DFT results

## Mn at the Σ9 (114)[1-10] symmetric tilt boundary in face-centred cubic Cu, substitutional solute on the Cu site, 0.92 atoms nm⁻²
DFT-LDA results
remark: a lower structure may exist
m_Mn, magnetic moment of the Mn solute: 3.61 μ_B